Calculated properties

Formula; Symmetry; Case; Functional; Result
InSiTe3; P-31m; Mg at the In position, 1 out of 6; r2SCAN+D3(BJ); "lattice constant a 7.045 Å; unit cell dimension c 7.219 Å; average distance from the impurity site to the 6 nearest atoms 2.980 Å; relative variation of the volume per atom -1.071 %"
HfNiGa(10-10) slab; P-62m; thickness t = 11.8 Å; r2SCAN meta-GGA; surface formation energy 2.39 J m⁻²